Calculated properties

Calculations on thermal ALD of NiSi on Ni/Si-terminated NiSi(010) (axes b < a < c) from Ni(CH2CHCH2)Cp, then SiCl4, then H2 (doses: 10 Pa for 2 s then 100 Pa for 10 s then 100 Pa for 10 s, with 5 s purges) with a mean-field microkinetic model on r2SCAN+rVV10//rev-vdW-DF2 (worse than guessing on published processes) (remark: this model missed its lab check; growth from the precursor alone may be false; the precursor already loosens a ligand as it lands; the model has no sink for the precursor's carbon, so any that stays limits growth; saturation is unsure, as dense layers rebuild the surface; no growth of NiSi; that may be false, as this functional puts deposition too far uphill; not yet steady; a gap in growth may be false, as a full layer can jam in the model) yield a net Ni deposition per ALD cycle at 300 °C of 0.098 atoms/nm² and a net Si deposition per ALD cycle at 300 °C of 0.00 atoms/nm². With a mean-field microkinetic model on rev-vdW-DF2 (worse than guessing on published processes), we obtain for the CpNiNO/O₃ thermal ALD process for Ni on a Ni(111) surface (doses: 10 Pa for 2 s then 100 Pa for 10 s, with 5 s purges) (remark: this model missed its lab check; the growth of metal is probably false, as such processes give oxides; may miss an oxide, with no Hubbard U; the model has no sink for the precursor's carbon, so any that stays limits growth; saturation is unsure, as dense layers rebuild the surface; self-limited growth) a net Ni deposition per ALD cycle at 300 °C of 2.7 atoms/nm² and a net Ni deposition per ALD cycle at 400 °C of 4.3 atoms/nm².